## CaGa2Se2Te2 (space group Cccm)
HISS results
CBM effective mass: 0.33 m_0

## C14H8S2 (space group P21/c)
DFT (r2SCAN) results
CBM effective mass: 2.18 m_0

## Se3Te2 (space group Cc), +3.6% biaxial strain in the (001) plane, other dimensions held
rev-vdW-DF2 results
CBM effective mass: 0.44 m_0

## Pb3Cd2Se5 (space group R-3m)
BLYP results
CBM effective mass: 0.18 m_0

## Be₃CdHg₃S₇ (space group R3m), +1% [0001] uniaxial strain
DFT (r2SCAN) results
CBM effective mass: 0.15 m_0

## C₁₀H₄Cl₂N₄Te₄ (space group P2₁/c)
DFT (LDA) results
remark: doubtful
CBM effective mass: 0.68 m_0

## ScHSSe (space group Cmc2₁)
r2SCAN+D3(BJ) results
CBM effective mass: 1.01 m_0

## ordered AlP₀.₂Sb₀.₈ (space group I4̄), at 1.5 GPa
hybrid DFT (HSE06) results
remark: doubtful
CBM effective mass: 0.33 m_0